wurtzite GaN [P63mc], Ga on N's site, charge +1, spin 3/2, about C3v symmetry, nucleus: Ga with 3 N at 1.92 Å and 1 Ga at 2.34 Å, 2.34 Å from the atom with the most spin | DFT-HSE06 (remark: the isotropic part lacks core polarization) | smallest-magnitude principal value of the ⁶⁹Ga hyperfine tensor 31.4 MHz | middle principal value of A(⁶⁹Ga) by magnitude 31.4 MHz | ⁶⁹Ga principal hyperfine coupling constant (largest in magnitude) 103 MHz
gaseous Hf(MeCp)F3 | PBE0-D3(BJ) | molecular dipole moment 3.57 D | HOMO energy, E_HOMO -7.58 eV | theoretical HOMO–LUMO gap 6.95 eV | zero point energy 309.6 kJ mol⁻¹ | standard molar entropy S°_m(298 K) 448 J/(mol K) | harmonic vibrational frequency of the most intense IR band 620 cm^-1